First-principles data

GGA-PBEsol predicts that copper on the palladium site (Cu_{Pd}) in cubic HfCoPdIn in F-43m (substitution level 1/8) has a unit-cell parameter a of 6.324 Å, a doped-site bond distance d_avg, averaged over the 8 nearest neighbours of 2.702 Å and a volume change per atom of -0.698 %.